Calculated properties

With HSE06, we obtain for La1 O3 Y1 in Imma ((100) biaxial strain, ε = -1%) a calculated smallest direct gap of 5.393 eV, a hole mass (harmonic mean over directions) of 1.148 m_e, an energy relative to the unstrained cell of 2.939 meV/atom and a mean in-plane stress, positive in tension of -2.889 GPa.
With HISS, we obtain for a sheet of YI3 (on the lattice of NpI3) a calculated smallest direct gap of 3.296 eV.
Calculations on wurtzite-stannite MgCu2SiS4 ((001) biaxial strain, ε∥ = +1%, ε⊥ = 0) with PBEsol yield a calculated smallest direct gap of 1.660 eV. In experiments on unstrained MgCu2SiS4 (orthorhombic, Pmn21), the band gap is 3.2 eV.
With GW (G0W0@r²SCAN), we obtain for Ge1 Hf1 N2 O1 in Cc ((001) biaxial strain, ε = -1.5%) a calculated smallest direct gap of 4.935 eV.
Calculations on Cs1 Pt2 Rb3 Sb4 in Amm2 with LDA yield a calculated smallest direct gap of 0.582 eV.
Calculations on C6H7FO3 in P1 (at 2 GPa) with r²SCAN+rVV10 yield a calculated smallest direct gap of 5.473 eV.
With HSE06, we obtain for Pb1 Rb2 Te2 in Ibam ((001) biaxial strain, ε = -0.75%) a calculated smallest direct gap of 2.005 eV, a hole mass (harmonic mean over directions) of 1.475 m_e, an energy relative to the unstrained cell of 0.493 meV/atom and a mean in-plane stress, positive in tension of -0.212 GPa.
Calculations on SnTaO3 in C2 (-0.8% biaxial strain in the (100) plane) with r²SCANh (remark: doubtful) yield a calculated smallest direct gap of 0.525 eV.
With HSE06, we obtain for Al1 Hf1 O6 Ta1 in P42nm (at the lattice parameters of AlGeTaO6) a calculated smallest direct gap of 4.488 eV.
Calculations on Al2 As1 Ga3 P4 in R3m with PBE0 yield a calculated smallest direct gap of 2.981 eV.
Calculations on Zn3SeTe2 in C222 with PBE0 yield a calculated smallest direct gap of 1.844 eV.
With SCAN, we obtain for Ag2 S8 Ti1 Y2 Zr1 in C2/m a calculated smallest direct gap of 0.515 eV.
With LDA, we obtain for MgZnS2 in P-4m2 (+0.75% biaxial strain in the (001) plane) a calculated smallest direct gap of 2.532 eV.
Calculations on As1 La3 S3 in P21/m with TASK yield a calculated smallest direct gap of 1.183 eV.
With PBEsol, we obtain for Br5 Cu1 Na4 in R3m a calculated smallest direct gap of 1.135 eV.
With evGW@r²SCAN, we obtain for S6 Sr3 W1 in C2/m a calculated smallest direct gap of 1.544 eV and a median energy of the optical transitions of 3.130 eV.
With HSE06+D3(BJ), we obtain for Mg1 O2 Sn1 in I4mm a calculated smallest direct gap of 3.175 eV.
With EV93, we obtain for YSF in P63/mmc a calculated smallest direct gap of 3.644 eV.
Calculations on AgTaO3 in C2/m (at 3 GPa) with M08-SO yield a calculated smallest direct gap of 6.507 eV.
Calculations on Hg2 Mg3 S1 Se4 in R3m (uniaxial strain ε = +0.8% along [0001]) with r²SCAN+D3(BJ) yield a calculated smallest direct gap of 0.520 eV.
Calculations on Pt1 S8 Sn1 Ti2 in P2/m (at the lattice parameters of Ti2SnPtSe8) with HSE06+D3(BJ) yield a calculated smallest direct gap of 1.003 eV.
Calculations on O6 Sr1 Te1 W1 in P3 with r2SCAN yield a calculated smallest direct gap of 3.342 eV.
Calculations on As2 F2 O6 Zr1 in P-3m1 with evGW0@r²SCAN yield a calculated smallest direct gap of 7.316 eV.
Calculations on Mg1 Pb1 S1 Se1 in P-6m2 ((0001) biaxial strain, ε∥ = +1.6%, ε⊥ = 0) with GW (G0W0@PBE) yield a calculated smallest direct gap of 1.293 eV.
With PBEsol, we obtain for stannite Cu2ZnGeS4 in I-42m (+3% uniaxial strain along [001], other dimensions held) a calculated smallest direct gap of 0.276 eV. Measurements on unstrained Cu2ZnGeS4 (stannite, I-42m) find a band gap of 2.25 eV (300 K, direct).
With PBEsol, we obtain for Mg2CdZn2Se5 in I-4m2 (+3.6% uniaxial strain along [100], other dimensions held) a calculated smallest direct gap of 1.267 eV.
With r²SCANh, we obtain for C10H8Br2Cl2N2Pt in P-1 a calculated smallest direct gap of 3.116 eV.
With r2SCAN, we obtain for Ge1 Si1 in P-6m2 ((10-10) biaxial strain, ε = +0.75%) a calculated smallest direct gap of 0.940 eV.
With PBEsol, we obtain for Al4 As3 Sb1 in P-4m2 a calculated smallest direct gap of 0.953 eV.
With HSE06, we obtain for Al3 In2 P2 Sb3 in R3m a calculated smallest direct gap of 0.416 eV.
Calculations on Ga3 In5 N8 in C2/m with HSE06 yield a calculated smallest direct gap of 1.399 eV.
With DD-r²SCANH, we obtain for N3 W1 Y1 in C2/c (at 7.5 GPa) a calculated smallest direct gap of 3.697 eV.